First-principles data

| formula | symmetry | system | functional | remark | result |
|---|---|---|---|---|---|
| Pt2Ru2GeSi3 | Pm | - | PBEsol | doubtful | density of states within about 0.2 eV of the Fermi level 0.105 states/eV per atom |
| intermetallic Ru5Mo3 | R32 | - | LDA | doubtful | density of states within about 0.2 eV of the Fermi level 0.971 states/eV per atom |
| GaAlNAs | R3m | - | PBE | - | density of states within about 0.2 eV of the Fermi level 0.332 states/eV per atom |
| WTi3N4 | P-3m1 | - | r2SCAN | - | density of states within about 0.2 eV of the Fermi level 0.362 states/eV per atom |
| NbWO4 | Cmmm | +1.6% uniaxial strain along [010], other dimensions held | PBE | - | density of states within about 0.2 eV of the Fermi level 0.481 states/eV per atom |
| BAl3Sb4 | Pmm2 | - | LDA | - | density of states within about 0.2 eV of the Fermi level 0.334 states/eV per atom |
| Re4Ag | I4/mmm | - | PBEsol | - | density of states within about 0.2 eV of the Fermi level 1.005 states/eV per atom |
| CuCdS2 (copper cadmium sulfide) | P-4m2 | on the lattice of CuZnS2 | LDA | - | density of states within about 0.2 eV of the Fermi level 0.562 states/eV per atom; mean Fermi velocity 4.099 10⁵ m/s |